Computed values

PBE predicts that the (11-20) facet of titanium monosulphide in P-6m2 (film thickness 9.8 Å) has a surface energy of 1.65 J/m².
LDA gives the (001) facet of Ti2VC3 in Immm (film thickness 9.0 Å) (remark: doubtful: it includes the strain energy of another functional's geometry) a surface energy of 4.13 J/m².
LDA predicts that the (100) facet of SrAg2AlSb in I4mm (film thickness 6.7 Å) has a surface energy of 0.95 J/m².
MACE-MPA-0 (machine-learned potential) gives the (110) facet of ordered Zr0.5Ti0.5N in P4/mmm (film thickness 8.8 Å) a surface energy of 1.27 J/m².
PBE predicts that the (010) facet of CoPtNi in Imm2 (film thickness 9.1 Å) has a surface energy of 2.23 J/m².
PBEsol gives the (110) facet of Cs2SnBr2I4 in Imm2 (film thickness 19.8 Å) a surface energy of 0.06 J/m².
optB88-vdW gives the (11-20) facet of yttrium monoaluminate in R-3c (film thickness 10.5 Å) (remark: doubtful: it includes the strain energy of another functional's geometry) a surface energy of 1.67 J/m².
PBEsol gives the (111) facet of body-centered cubic molybdenum (film thickness 4.5 Å) a surface energy of 3.33 J/m². When Mo (bcc, Im-3m) is measured, the mean surface energy is 2.2 J/m².